Simulation summary

| Crystal | Symmetry | System | Functional | Remark | Formation energy [eV per atom] |
|---|---|---|---|---|---|
| monoclinic Sr$_3$In$_4$Ga$_2$ | C2/m | - | MACE-MPA-0 (machine-learned potential) | - | -0.43 |
| BaSrPtZn | R3m | - | r2SCAN | - | -0.63 |
| trigonal IrCo$_5$Ni$_4$ | P3m1 | - | PBEsol | doubtful | 0.05 |
| monoclinic YAu$_4$ | C2/m | - | HSE06 | doubtful: it includes the strain energy of another functional's geometry | -0.61 |
| trigonal Cs$_2$RhF$_6$ | P-3m1 | - | PBEsol | - | -2.24 |
| Hg3CdSeSTe2 | Pm | - | PET-OMat-S (machine-learned potential) | - | -0.24 |
| Cr3CoTe8 | C2/m | - | MACE-MPA-0 (machine-learned potential) | doubtful: it includes the strain energy of another functional's geometry | -0.19 |
| triclinic Zr$_3$Ti$_3$N | P1 | - | PET-OMat-S (machine-learned potential) | - | -0.52 |
| monoclinic VSnSSe$_3$ | Pm | - | r2SCAN | doubtful: it includes the strain energy of another functional's geometry | -0.59 |
| Pb$_4$S$_2$TeSe | - | 2D form | SevenNet-l3i5 (machine-learned potential) | - | -0.44 |
| tetragonal Ta$_2$Nb$_2$CrN$_5$ | I4mm | - | r2SCAN+rVV10 | not the ground state; doubtful: it includes the strain energy of another functional's geometry | -1.12 |
| orthorhombic Cu$_3$ZnAl$_2$ | Imma | - | HSE06 | doubtful: it includes the strain energy of another functional's geometry | -0.18 |
| Au7Ag2 | P-31m | - | PBEsol | - | -0.03 |
| tetragonal Ag$_4$CuAuN$_2$Te$_8$ | P-4 | - | PBEsol | - | 0.34 |
| monoclinic Pb$_3$Sn$_3$Se$_2$Te$_4$ | C2/m | - | PBEsol | - | -0.37 |
| orthorhombic Ti$_5$Ge | Cmmm | - | PBEsol | - | -0.29 |
| orthorhombic TiV$_5$ | Cmmm | - | PET-OMat-S (machine-learned potential) | - | 0.05 |
| monoclinic Mo$_3$VSe$_7$Te | Cm | - | r2SCAN+D3(BJ) | - | -0.68 |
| monoclinic Ca$_4$SnGeTe$_6$ | C2/m | - | PBEsol | - | -1.13 |
| orthorhombic RbAu$_2$AsS$_4$ | I222 | - | vdW-DF-C09 | doubtful: it includes the strain energy of another functional's geometry | -0.34 |
| monoclinic Ta$_5$WC$_6$ | C2/m | - | HSE06 | doubtful: it includes the strain energy of another functional's geometry | -0.57 |
| orthorhombic In$_3$AlP$_2$Sb$_2$ | Amm2 | - | BEEF-vdW | doubtful: it includes the strain energy of another functional's geometry | -0.14 |
| CaAg4Zn2 | I4/mmm | - | vdW-DF-cx | doubtful: it includes the strain energy of another functional's geometry | -0.18 |
| Co7NiCu4 | P3m1 | - | WC | doubtful: it includes the strain energy of another functional's geometry | 0.05 |
| tetragonal Mg$_2$HgZnS$_4$ | I-42m | - | PBEsol | - | -0.95 |
| W2Mo3S6Se4 | Cm | - | MACE-MPA-0+D3(BJ) (machine-learned potential) | - | -0.85 |
| hexagonal Co$_3$Pd$_2$ | P-6m2 | - | SOGGA | doubtful: it includes the strain energy of another functional's geometry | 0.09 |
| hexagonal perovskite Ba$_5$Nb$_4$O$_{15}$ | - | - | r2SCAN+rVV10 | doubtful: it includes the strain energy of another functional's geometry | -3.22 |
| hexagonal Ba$_5$Ca | P-62m | - | HSE06 | - | 0.03 |
| Ti2In5 | P4/mbm | - | HSE06 | doubtful: it includes the strain energy of another functional's geometry | -0.20 |
| monoclinic ordered In$_{0.75}$Ga$_{0.25}$Se | Pm | 2D form, 1 layer | PBEsol+D3 | doubtful: it includes the strain energy of another functional's geometry | -0.43 |
| Cd4Zn2SeS3Te2 | Cm | - | PBEsol+D3(BJ) | doubtful: it includes the strain energy of another functional's geometry | -0.42 |